When rammelsbergite (nickel diarsenide) (under biaxial strain of +1.5% in the (001) plane) is calculated with GGA-PBEsol, the calculated band-gap energy is 0.0 eV. As measured, unstrained NiAs2 (β, rammelsbergite, marcasite type, Pnnm) has a band gap of 0.05 eV (ceramic, approximate thermal gap from 400-500 K data, sintered sample, resistivity versus temperature).
When Al2CaSe2S2 (#81) is calculated with GGA-PBEsol, the calculated band-gap energy is 3.4 eV.